First-principles data

* PdPt3GeSi3 (Pm, No. 6), +1% uniaxial strain along [010]: DFT-PBEsol volume 15.2 Å³ per atom
* TiHf3Ge4 (Cmmm, No. 65): DFT (r2SCAN) density of states within about 0.2 eV of the Fermi level 0.225 states/eV per atom
* Ga3InN4 (P3m1, No. 156): GFN1-xTB (tight binding) lowest optical phonon at the zone centre (negative if imaginary) 58.34 cm⁻¹
* AlIn3Au2 (Cmmm, No. 65): AM05 volume 22.0 Å³ per atom